compound, space group, method, interband ε2 (0.5 eV), interband ε2 (0.75 eV), interband ε2 (1 eV), interband ε2 (1.25 eV), interband ε2 (1.5 eV), interband ε2 (2 eV)
Ba4SrAl5Ge, P-6m2, r²SCAN, 13, 17, 30, 27, 23, 21
Al1 Mn1 Ru1 V1, F-43m, r²SCAN, 25, 27, 34, 30, 34, 35